Simulation summary

compound, space group, system, theory, dilatation ΔV/V [%]
In5N4P, "R3m, rhombohedral", at 20 GPa, r²SCAN, -12.11
delafossite PdCoO2, "R-3m, rhombohedral", at 5 GPa, r²SCAN, -2.118
ordered Hf0.5Zr1.5Pd, "P4mm, tetragonal", at 2 GPa, r²SCAN, -1.475
InSbO3, "R3m, rhombohedral", at 3 GPa, r²SCAN, -3.548
PdNi2Sn4, "R-3m, rhombohedral", at 8 GPa, r²SCAN, -6.009
Zn4S3Se, P-4m2, at 4 GPa, r²SCAN, -4.687
HfTiNbN3, "I4mm, tetragonal", at 1.5 GPa, r²SCAN, -0.537
CaGeTe2, "R-3m, rhombohedral", at 2 GPa, r²SCAN, -4.003
GaAl5P6, "P-4m2, tetragonal", at 3 GPa, r²SCAN, -3.060
PbO, "Pnma, orthorhombic", at 2 GPa, r2SCAN+rVV10, -5.932
MgCdSeTe, R3m, at 3 GPa, r²SCAN, -5.906
BaPt2Zn2, "I4/mmm, tetragonal", at 2 GPa, r²SCAN, -2.095
CuAuCdGeS3Te, "P1, triclinic", at 4 GPa, HSE06, -6.484
Al2BP3, "P3m1, trigonal", at 6 GPa, r²SCAN, -5.243
TaVSn2, "I4mm, tetragonal", at 2 GPa, r²SCAN, -1.697
BaBi2ZrO6, "R-3, rhombohedral", at 3 GPa, r²SCAN, -4.293
ordered YSc0.5In0.5N2, "I4/mmm, tetragonal", at 6 GPa, r²SCAN, -3.124
GaAlNP, P3m1, at 4.5 GPa, r²SCAN, -3.622
In6NP4As, P3m1, at 2 GPa, r²SCAN, -2.638
RbSrCaO6I, "R3, rhombohedral", at 10 GPa, r²SCAN, -11.59
ordered Cs0.5Rb0.5BrF, "I4mm, tetragonal", at 2 GPa, r²SCAN, -7.691
MgGeN2, "I-42d, tetragonal", at 3 GPa, r²SCAN, -1.746
TiSiC2, "R3m, rhombohedral", at 6 GPa, PBEsol, -2.949
r-BN, R3m, at 4.5 GPa, r2SCAN+rVV10, -7.730
V2Co3, "I4/mmm, tetragonal", at 8 GPa, r²SCAN, -3.381
ordered Hg0.2Zn0.8Te, "I-4m2, tetragonal", at 2 GPa, HSE06, -3.885
wurtzite MgTe, P63mc, at 2 GPa, r²SCAN, -4.674
ordered Si0.5Ge0.5, "P3m1, trigonal", at 4.5 GPa, HSE06, -4.641
AlB4N5, "I-4, tetragonal", at 8 GPa, r²SCAN, -2.241
ordered Cd0.25Hg0.75Te, "R3m, rhombohedral", at 1 GPa, r²SCAN, -2.321
2H-SnS2, -, at 4.5 GPa, r2SCAN+D3(BJ), -9.868
Al2NP, P3m1, at 5 GPa, r²SCAN, -3.719